Simulation summary

Q: What does r2SCAN with independent particles and HSE06's gap give for mercurous molybdate (Hg2MoO4) [Pc]?
A: The Abbe number is 12.1, the polarization-dependent absorption edge shift is 0.11 eV, the independent-particle electronic dielectric constant is 5.62, the theoretical maximum solar cell efficiency for a film 500 nm thick is 1.2 % and the α at λ = 589 nm is 0.00 per μm.

Q: What does r2SCAN give for C4 Nb1 Ta3 [Pm-3m]?
A: The mass per unit volume is 12.74 g/cm^3, the decomposition energy (negative if stable) is 10 meV per atom, the atomisation energy per atom is 8.27 eV/atom and the DOS at the Fermi level is 0.32 per eV per atom.

Q: What does r2SCAN+rVV10 give for a (010)-oriented Be1 Hg1 Te2 surface [Pna21]?
A: The ionisation energy is 5.3 eV.

Task: estimate the r2SCAN+U result for Mg1 O6 Ta1 V2 [P1].
Answer: formation energy -2.8 eV/atom